Computed values

Task: estimate the SCAN result for HfZr3C (hafnium zirconium carbide) (Pm-3m, No. 221) (on the lattice of HfZr3O).
Answer: electronic density of states near the Fermi level (within about 0.2 eV) 1.020 states/eV per atom

Q: What does WC give for the V-Fe compound V2Fe (P-3m1, No. 164) (at 2.5 GPa)?
A: The electronic density of states near the Fermi level (within about 0.2 eV) is 0.597 states/eV per atom.

Q: What does PBEsol give for Ba2AuCu (R3m)?
A: The electronic density of states near the Fermi level (within about 0.2 eV) is 0.669 states/eV per atom, the mean Fermi velocity ⟨vF⟩ is 3.530 10⁵ m/s, the polycrystalline shear modulus in the Voigt-Reuss-Hill approximation is 8.26 GPa, the isotropic Young's modulus in the Voigt–Reuss–Hill (VRH) scheme is 21.72 GPa, the elastic constant C11 is 47.73 GPa and the elastic constant C12 is 21.97 GPa.

Q: What does PBEsol give for the Zr-Cu-In compound Zr4Cu3In (P4/mmm, No. 123)?
A: The electronic density of states near the Fermi level (within about 0.2 eV) is 0.968 states/eV per atom.